Calculated properties

Task: estimate the MGGAC result for rhombohedral V<sub>3</sub>WZr<sub>2</sub> (space group R-3m).
Answer: average DOS within approximately ±0.4 eV of the Fermi level 1.403 states/eV per atom

Q: What does PBEsol+D3(BJ) give for triclinic AsB<sub>5</sub>P<sub>2</sub>Sb<sub>2</sub> (space group P1)?
A: The average electron effective mass is 0.28 mₑ.

Task: estimate the HSE06 result for a neutral As-on-Ga antisite (site 1 of 2) in In4Ga2PAs5 (space group Pm) (24-atom cell, from the pure elements) (remark: doubtful: it includes the strain energy of another functional's geometry).
Answer: E<sub>f</sub> 2.32 eV

Task: estimate the r2SCAN result for a sheet of I<sub>2</sub>S<sub>2</sub>Zr.
Answer: ionization energy 6.38 eV

Task: estimate the PBEsol result for the (11-20) face of hexagonal CuKSe (space group P6<sub>3</sub>/mmc) (film thickness 8.2 Å).
Answer: calculated electronic band gap 1.46 eV

Task: estimate the DD-r²SCANH result for a neutral vacant magnesium site (site 2 of 2) in rhombohedral Mg<sub>2</sub>MnO<sub>6</sub>Pb (space group R3) (40-atom supercell).
Answer: calculated largest spacing between adjacent energy levels near the Fermi level 1.548 eV, calculated gap between the highest occupied and lowest unoccupied levels 0.459 eV, total spin moment m<sub>s</sub> of the cell 10 μ_B and largest local magnetic moment (spin contribution) 2.763 μ_B

Task: estimate the WC result for chalcopyrite CuGaSe<sub>2</sub>.
Answer: calculated gap between the highest occupied and lowest unoccupied levels 0.102 eV

Q: What does BEEF-vdW give for orthorhombic Au<sub>2</sub>Cu<sub>2</sub>Ni<sub>5</sub> (space group Immm) (remark: doubtful: it includes the strain energy of another functional's geometry)?
A: The Ni<sub>5</sub>Cu<sub>4</sub>–Ni<sub>5</sub>Au<sub>4</sub> mixing energy (I4/mmm endmembers as reference) is 2.325 meV/atom.

Task: estimate the PBEsol result for the (010) face of orthorhombic Au<sub>5</sub>Cu (space group Amm2) (film thickness 8.5 Å).
Answer: calculated electronic band gap 0.00 eV

Q: What does PBEsol give for the (110) surface of KCuH2 (space group C2/m) (8.3 Å film)?
A: The E<sub>surf</sub> is 0.46 J/m².

Q: What does HSE06 give for the (100) surface of HfFeP (space group Pnma) (15.5 Å film) (remark: doubtful: it includes the strain energy of another functional's geometry)?
A: The E<sub>surf</sub> is 2.42 J/m².

Task: estimate the LDA result for trigonal Cr<sub>2</sub>MnO<sub>8</sub> (space group P-3).
Answer: largest local magnetic moment (spin contribution) 2.658 μ_B

Task: estimate the PBEsol result for tetragonal Pt<sub>4</sub>Ta (space group I4/m).
Answer: bulk modulus B<sub>0</sub> 287 GPa

Task: estimate the HSE06 result for Br substituting for Te (site 2 of 2) in CsKNa2Te2 (space group P4mm) (1 in 8).
Answer: calculated largest spacing between adjacent energy levels near the Fermi level 2.399 eV and calculated gap between the highest occupied and lowest unoccupied levels 0.000 eV

Q: What does PET-OMAD-S (machine-learned potential) give for trigonal CdMg<sub>2</sub>Se<sub>4</sub>Zn (space group P3m1)?
A: The shear modulus (VRH average) is 14.66 GPa, the polycrystalline Young's modulus (Hill) is 40.04 GPa, the C11 is 69.41 GPa, the C12 is 41.98 GPa, the C13 is 34.43 GPa and the C33 is 86.26 GPa.

Task: estimate the PET-MAD-S 1.6 (machine-learned potential) result for rhombohedral BiISr<sub>2</sub> (space group R-3m).
Answer: lowest optical phonon frequency at Γ (imaginary shown as negative) 46.39 cm-1

Q: What does optB88-vdW give for tungsten at the zirconium position in tetragonal Ge<sub>4</sub>HfNi<sub>2</sub>Zr (space group P4mm) (1/4 substitution)?
A: The average DOS within approximately ±0.4 eV of the Fermi level is 0.621 states/eV per atom.

Task: estimate the HSE06 result for tetragonal Au<sub>2</sub>Ge<sub>2</sub>La (space group I4/mmm).
Answer: average DOS within approximately ±0.4 eV of the Fermi level 0.224 states/eV per atom

Q: What does PBEsol give for neutral antisite nickel on the zinc sublattice (site 3 of 3) in orthorhombic AuNi<sub>4</sub>Zn<sub>3</sub> (space group Pmma) (32-atom simulation cell, with respect to the elemental phases)?
A: The E<sub>f</sub> is 0.68 eV.

Task: estimate the PET-OMat-S (machine-learned potential) result for TaCoAl2 (space group P4/mmm).
Answer: bulk modulus B<sub>0</sub> 162 GPa

Task: estimate the PBEsol result for monoclinic CoCu<sub>5</sub>Ni<sub>6</sub>Pt<sub>2</sub> (space group Cm) (remark: doubtful: the cell and its end members may not have kept one structure).
Answer: Cu<sub>5</sub>Co<sub>3</sub>Ni<sub>6</sub>–Cu<sub>5</sub>Pt<sub>3</sub>Ni<sub>6</sub> mixing energy (Cm endmembers as reference) 10.03 meV/atom

Q: What does r2SCAN give for Ni2PtAg5 (space group Cmmm)?
A: The density is 11.57 g/cm³, the average nearest-neighbour interatomic distance is 2.710 Å, the lattice parameter a is 7.760 Å, the length of lattice vector b is 8.091 Å, the lattice parameter c is 3.894 Å and the mean interatomic distance between platinum and its 12 nearest neighbouring atoms is 2.762 Å.

Q: What does HSE06 give for the (11-20) face of hexagonal GaLaNi (space group P6<sub>3</sub>/mmc) (film thickness 6.4 Å)?
A: The calculated electronic band gap is 0.00 eV.

Task: estimate the AM05 result for the (100) surface of BaAgSF (space group P4/nmm) (12.6 Å film).
Answer: conduction band minimum below the vacuum level 2.24 eV